We ran DFT (LDA) on the neutral Cd vacancy (site 3 of 5) in PbCd5S3Se3 [#8] (36-atom cell) (remark: doubtful: the moment doesn't fit the electron count, so bands are partly filled on this k-mesh) and found that its net spin moment of the cell is 1.516 μB and its largest spin moment on one atom is 0.263 μB.

We ran DFT-PBEsol on the neutral Al vacancy (site 2 of 3) in W2MoAl3N6 [#156] (48-atom cell) (remark: doubtful) and found that its net spin moment of the cell is 1.459 μB and its largest spin moment on one atom is 0.361 μB.

When Ni substituting for Ir in Mg2IrInO6 [R3] (1 in 4) is calculated with DFT-PBEsol (remark: not the ground state), the net spin moment of the cell is 7 μB and the largest spin moment on one atom is 1.013 μB.

We ran DFT-PBEsol on Ti replacing Y in delafossite YCuO2 [#166] (1 in 7) and found that its net spin moment of the cell is 1 μB and its largest spin moment on one atom is 0.642 μB.